{"formula": "Cd2TeO", "sg": "P-4m2", "xc": "DFT (PBEsol)", "remark": "doubtful: the cell and its end members may not have kept one structure", "energy of mixing from CdTe and CdO in the F-43m structure [meV/atom]": 163.6}